- distorted infinite-layer CaFeO₂: r²SCAN+U+rVV10 formation energy -2.4 eV per atom